Formula, System, Functional, Calculated band gap [eV]
PtSSe, "sheet, bilayer, parallel stacking, Se over S", DFT-HSE06, 1.6
bismuth telluride, "sheet, parallel-stacked bilayer with Te directly above non-interfacial Te", rSCAN, 0.8